Simulation summary

A Zn atom (bonded to 4 O; 2.87 Å from the defect) at interstitial H (charge +1; as a hydroxyl; nearest metals Zn at 2.5 Å, Ga at 2.6 Å, In at 2.6 Å, Zn at 2.9 Å and In at 3.1 Å) in amorphous InGaZnO4 generated with a cooling rate of 270 K/ps was studied in DFT-r2SCAN (remark: not checked against measurements; a learned potential made the glass; without the cell's charged background, about 0.2 eV higher per unit of positive charge; with the core hole its sign may differ), where its initial-state Zn 1s binding energy relative to the average for zinc in the defect-free film equals 0.16 eV and its initial-state contribution to the Zn 1s binding energy shift, referenced to the same atom with no defect present equals 0.10 eV.
A C atom (in C6H17HfN2; bonded to 3 H and N; 3.2 Å above the adsorbate-free surface's top heavy atom) of the adsorbed product of the step O-Hf(NEtMe)3* + H2 → O-HfH(NEtMe)2* + HNEtMe (earlier: Hf(NEtMe)4 binds at O-H and loses NEtMe as HNEtMe) on SiO2(101) (α-cristobalite, single SiOH: 4.9 nm⁻²) (0.61 nm⁻² coverage) was studied in HSE06 ΔSCF on r²SCAN+rVV10 geometries (remark: its lab check passed, but had no case like this; the product may have lower forms), where its C 1s XPS binding energy referred to the vacuum level of the surface before adsorption and calibrated to a single measured peak equals 291.20 eV.